First-principles data

crystal	case	method	remark	result
amorphous In-Ga-O with In:Ga = 3:1	In atom (with a share of the trapped electrons; neighbours O at 2.10, 2.15 and 2.21 Å; nearest metal In at 3.07 Å; 2.59 Å from the defect) at interstitial H (charge -1; as a hydroxyl; nearest metals In at 2.6 Å, In at 2.6 Å, In at 2.9 Å, In at 3.2 Å and In at 3.5 Å)	HSE06 on r2SCAN geometries	such values missed their lab check, which had only other elements; a learned potential made the glass; metals trap two of the electrons, and in HSE06 such forms are almost never as stable as charge +1; the sign means little, as η is near 1	nuclear quadrupole interaction constant C_Q(¹¹⁵In) -253 MHz; EFG tensor asymmetry 0.92
amorphous In-Ga-O with In:Ga = 2:1	In atom (bonded to 5 O; 2.93 Å from the defect) at an O vacancy holding two H (charge +2; as one H on metal and a hydroxyl; the missing O was bonded to 1 In and 2 Ga; nearest metals Ga at 2.0 Å, Ga at 2.1 Å, In at 2.4 Å, In at 3.0 Å and Ga at 3.7 Å)	r2SCAN	such values missed their lab check, which had only other elements; a learned potential made the glass	nuclear quadrupole interaction constant C_Q(¹¹⁵In) 163 MHz; EFG tensor asymmetry 0.79
amorphous In-Zn-O with In:Zn = 2:1	In atom (bonded to 6 O; 3.99 Å from the defect) at an O vacancy (charge 0; the missing O was bonded to 3 In; nearest metals In at 1.9 Å, In at 2.0 Å, In at 2.5 Å, Zn at 3.0 Å and Zn at 3.1 Å)	r2SCAN	such values missed their lab check, which had only other elements; a learned potential made the glass	nuclear quadrupole interaction constant C_Q(¹¹⁵In) -223 MHz; EFG tensor asymmetry 0.41
non-crystalline In2O3	In atom (bonded to 6 O; 3.60 Å from the defect) at interstitial H (charge +1; as a hydroxyl; nearest metals In at 2.4 Å, In at 2.4 Å, In at 2.5 Å, In at 2.7 Å and In at 3.5 Å)	LAK on r2SCAN geometries	such values missed their lab check, which had only other elements; a learned potential made the glass; the structure isn't a minimum in HSE06	nuclear quadrupole interaction constant C_Q(¹¹⁵In) 173 MHz
amorphous In-Zn oxide (In:Zn = 5:1)	In atom (bonded to 6 O; 3.51 Å from the defect) at interstitial H (charge -1; as a hydroxyl; nearest metals Zn at 2.6 Å, In at 2.6 Å, In at 2.7 Å, In at 2.8 Å and In at 2.8 Å)	r2SCAN	such values missed their lab check, which had only other elements; a learned potential made the glass; it may ionize in a larger cell; metals trap two of the electrons, and in HSE06 such forms are almost never as stable as charge +1; includes a lasting rearrangement of the glass	nuclear quadrupole interaction constant C_Q(¹¹⁵In) -116 MHz; EFG tensor asymmetry 0.68
a-In–Ga–Zn–O with cation ratio In:Ga:Zn = 10:1:1	In atom (bonded to 5 O at 2.06 to 2.30 Å), defect-free, melt-quenched sample 6	r2SCAN	such values missed their lab check, which had only other elements; a learned potential made the glass	nuclear quadrupole interaction constant C_Q(¹¹⁵In) -190 MHz; EFG tensor asymmetry 0.36
a-In–Ga–Zn–O with cation ratio In:Ga:Zn = 1:3:2	In atom (bonded to 6 O at 2.17 to 2.32 Å), defect-free, melt-quenched sample 6	r2SCAN	such values missed their lab check, which had only other elements; a learned potential made the glass	nuclear quadrupole interaction constant C_Q(¹¹⁵In) -81 MHz; EFG tensor asymmetry 0.39
a-In–Ga–Zn–O with cation ratio In:Ga:Zn = 3:1:1	In atom (bonded to 4 O; to 5 O without the defect; 2.25 Å from the defect) at an O vacancy with one H 2.7 Å away (charge -1; as H on metal; the missing O was bonded to 4 In; the metals nearest to the vacant site are In at 1.9 Å, In at 2.3 Å, In at 2.6 Å, In at 2.7 Å and In at 2.8 Å)	HSE06 on r2SCAN geometries	such values missed their lab check, which had only other elements; a learned potential made the glass; it may ionize in a larger cell; metals trap two of the electrons, and in HSE06 such forms are almost never as stable as charge +1	nuclear quadrupole interaction constant C_Q(¹¹⁵In) -377 MHz
a-In–Ga–Zn–O with cation ratio In:Ga:Zn = 3:2:1	In atom (bonded to 5 O; to 6 O without the defect; 3.09 Å from the defect) at interstitial H (charge -1; as a hydroxyl; nearest metals Ga at 2.3 Å, Ga at 2.5 Å, In at 2.6 Å, In at 3.1 Å and In at 3.2 Å)	HSE06 on r2SCAN geometries	such values missed their lab check, which had only other elements; a learned potential made the glass; metals trap two of the electrons, and in HSE06 such forms are almost never as stable as charge +1; includes a lasting rearrangement of the glass	nuclear quadrupole interaction constant C_Q(¹¹⁵In) -368 MHz
amorphous In-Ga-O with In:Ga = 1:2	In atom (bonded to 6 O; 3.19 Å from the defect) at an O vacancy holding two H (charge +2; as one H on metal and a hydroxyl; the missing O was bonded to 1 In and 2 Ga; nearest metals Ga at 1.9 Å, In at 2.2 Å, Ga at 2.5 Å, Ga at 2.8 Å and Ga at 3.6 Å)	LAK on r2SCAN geometries	such values missed their lab check, which had only other elements; a learned potential made the glass	nuclear quadrupole interaction constant C_Q(¹¹⁵In) -250 MHz
amorphous In-Ga-Zn oxide (In:Ga:Zn = 2:3:1)	In atom (bonded to 5 O; 3.95 Å from the defect) at an O vacancy (charge 0; the missing O was bonded to 1 In and 2 Ga; nearest metals Ga at 1.7 Å, Ga at 1.8 Å, In at 2.6 Å, In at 3.2 Å and Zn at 3.5 Å)	r2SCAN	such values missed their lab check, which had only other elements; a learned potential made the glass	nuclear quadrupole interaction constant C_Q(¹¹⁵In) -248 MHz; EFG tensor asymmetry 0.75